1. clean wurtzite ZnO(10-10) surface, etch step *OH + *OH → *O + H2O(g) (H2O forming from OH and a neighbouring OH; once the site has reacted with 2 HBr), cell area 1.34 nm²: r²SCAN+rVV10 (remark: charges from the smooth valence density) AIM atomic charge of the reacting H at the TS geometry 0.64 e
2. hydroxylated α-Al2O3(0001), with 15.3 bridging OH per nm², reaction O-H* + In(NMe2)3 → O-In(NMe2)2* + HNMe2 (first ligand exchange), 1.37 nm² cell: r²SCAN+rVV10 (remark: charges from the smooth valence density) net charge on the reacting H atom from Bader analysis of the transition state 0.58 e, net charge on the reacting In atom from Bader analysis of the transition state 1.73 e, net charge on the reacting N atom from Bader analysis of the transition state -1.23 e
3. hydroxylated bixbyite In2O3(111), with 3.4 bridging OH per nm², reaction O-H* + InEt2(hmds) → O-InEt2* + SiMe3(NHSiMe3) (first ligand exchange; hmds = bis(trimethylsilyl)amido), 1.78 nm² cell: r²SCAN+rVV10 qB(reacting H, TS) 0.55 e, qB(reacting In, TS) 1.40 e, qB(reacting N, TS) -2.09 e
4. TiN(111), with a full layer of O in the places of the next N, and H on one O in three, reaction O-H* + TiCl4 → O-TiCl3* + HCl (first ligand exchange), 0.93 nm² cell: r²SCAN+rVV10 (remark: a structure isn't fully relaxed) qB(reacting H, TS) 0.40 e, qB(reacting Ti, TS) 2.05 e, qB(reacting Cl, TS) -0.42 e